DFT results

Ti₃RuPt₂Fe₃Al₃ (Imm2, no. 44); DFT (PBEsol); average distance d_avg from Pt to the 8 nearest atoms: 2.595 angstrom